1. monoclinic indium digermanate, (110) facet, d_slab = 16.0 Å: MACE-MPA-0 (machine-learned potential) surface formation energy 0.7 J/m2